DFT results

* monoclinic BiSbSe<sub>2</sub>Te (P2/m): PBE+D3(BJ) mean spacing of the layers 9.617 Å
* trigonal Cd<sub>4</sub>Mg<sub>2</sub>S<sub>5</sub>Te (P3m1), neutral vacancy on the tellurium sublattice, calculated in a cell of 48 atoms: PBE mean outward shift of the defect site's first shell of neighbours -0.247 Å, largest shift of a host atom 0.488 Å
* (001) monoclinic Ni<sub>3</sub>Al<sub>4</sub> surface (C2/m), 12.4 Å thick film: MEAM (force field) surface energy 1.9 J/m²
* Sc4GaN5 (R-3m), neutral Ga vacancy, 40-atom cell: LDA (remark: doubtful: the moment doesn't fit the electron count, so bands are partly filled on this k-mesh) net spin moment of the cell 1.133 μB, largest spin moment on one atom 0.113 μB
* Cd2MgZn3O6 (Cm): PBE formation energy -1.5 eV per atom
* rhombohedral zinc metasilicate (R32), neutral vacancy on the zinc sublattice, calculated in a cell of 40 atoms: PBEsol (remark: doubtful: the moment doesn't fit the electron count, so bands are partly filled on this k-mesh) net spin moment of the cell 1.802 μB, largest spin moment on one atom 0.172 μB
* B1 aluminium nitride, magnesium substitutional on aluminum, 1 out of 16: PET-MAD-S 1.6 (machine-learned potential) substitution energy 1.6 eV
* (010) orthorhombic lanthanum orthoantimonate surface (Pbcn), 19.4 Å thick film: HSE06@PBE ionization potential 6.5 eV
* orthorhombic YCo<sub>3</sub>Ni<sub>2</sub> (Cmmm): PBEsol density 8.079 g/cm³, mean distance to the nearest neighbour 2.439 Å, lattice constant a 4.887 Å, lattice constant b 8.299 Å, lattice constant c 3.883 Å, mean distance from Ni to its 6 nearest neighbours 2.413 Å
* tetragonal SnPb<sub>2</sub>CGe<sub>2</sub> (I-4m2): PBE density of states within about 0.2 eV of the Fermi level 0.289 states/eV per atom
* triclinic TaNbMo<sub>2</sub>As<sub>8</sub> (P1): r2SCAN density of states within about 0.4 eV of the Fermi level 0.400 states/eV per atom, energy of mixing from NbMoAs4 and TaMoAs4 in the Cm structure -0.227 meV/atom
* (110) orthorhombic TiVGe<sub>2</sub>Si<sub>2</sub> surface (F222), 8.4 Å thick film: PBEsol work function 4.2 eV
* beta-GaSe (P63/mmc), sheet, 1 layer: LDA ionization potential 6.1 eV [observed: GaSe (phase not stated): ionisation energy = 5.4 eV]
* orthorhombic WMo<sub>3</sub>Te<sub>8</sub> (Pmm2), neutral vacancy on the molybdenum sublattice (site 2 of 3), calculated in a cell of 24 atoms: r2SCAN (remark: doubtful: the moment doesn't fit the electron count, so bands are partly filled on this k-mesh) theoretical gap between filled and empty levels 0.000 eV
* (11-20) trigonal Hg<sub>2</sub>SSe surface (P3m1), 4.3 Å thick film: LDA theoretical smallest direct gap 1.386 eV
* WC-type NbN (P-6m2), (11-20) surface, 7.4 Å film: r2SCAN work function 4.1 eV [observed: NbN (phase not stated): work function = 3.92 eV]